Simulation summary

formula  space group  theory  calculated band gap [eV]
Sr2MgBi2  Cmc21, no. 36  HSE06  1.01